Simulation summary

At the r2SCAN level, Mg8Hg3ZrS12(001) (P1) shows a surface energy γ of 0.38 J/m².
According to PBEsol, Sn5Te7(101) (C2/m) has a surface energy γ of 0.20 J/m².
At the r2SCAN level, the (102) surface of LiMg2InTe4 (I-42m) shows a surface energy γ of 0.37 J/m².
At the r2SCAN level, CoPt2(114) (I4_1/amd) shows a surface energy γ of 1.84 J/m².